Calculated properties

PBE run on Ti6GaPb (P-6m2), +1% uniaxial strain along [11-20] finished: volume = 17.6 Å³/atom
PET-OMAD-S (machine-learned potential) run on Pt6GeSi2 (P-62m) (remark: without LO-TO splitting) finished: highest zone-center phonon frequency = 383 cm-1
PBEsol run on Pb4Hg4S7Se (Cm), on the lattice of Pb4Cd4S7Se finished: mean electron effective mass = 0.77 m_e
LDA run on Fe2CoNi (Pmmm), -2% biaxial strain in the (001) plane finished: volume = 9.7 Å³/atom